DFT results

formula	symmetry	system	measured	theory	remark	surface formation energy [J/m2]
tetragonal tungsten disilicide(100) surface	-	4.8 Å thick	-	PET-OMAD-S (machine-learned potential)	-	2.79
CaGe(001) surface	Cmcm	3.9 Å thick	-	r2SCAN	-	0.83
Ga₄AlP₄As(11-20) surface	R3m	7.8 Å thick	-	SevenNet-l3i5 (machine-learned potential)	-	0.70
NiIn₂(100) surface	I4/mcm	9.5 Å thick	-	PET-OMat-S (machine-learned potential)	-	0.75
MgCuO₂(001) surface	I4₁/amd	4.5 Å thick	-	LDA	-	0.64
CoCu(11-20) surface	P-6m2	3.7 Å thick	-	PBE	-	1.92
chromium tantalate(110) surface	I4₁md	9.3 Å thick	-	r2SCAN+rVV10	doubtful: it includes the strain energy of another functional's geometry	1.68
Ga₄PAs₂Sb(010) surface	Cm	10.3 Å thick	-	PBE	-	0.52
ScGaN₂(11-20) surface	P3m1	8.4 Å thick	-	LAK	doubtful: it includes the strain energy of another functional's geometry	1.48
Hf₂TiC₃(001) surface	Immm	4.8 Å thick	-	r2SCAN	doubtful: it includes the strain energy of another functional's geometry	3.95
AlInO₃(10-10) surface	P6₃/mmc	5.6 Å thick	-	r2SCAN	-	1.02
hcp Pd	P63/mmc	(0001) surface, 11.4 Å film	Pd (fcc, Fm-3m): mean surface energy 2.1 J/m²	PBEsol	-	1.57